| formula | space group | system | functional | calculated smallest direct gap [eV] |
|---|---|---|---|---|
| monoclinic Ga2BaAs2 | No. 14 | pressurized to 4.5 GPa | HSE03 | 1.687 |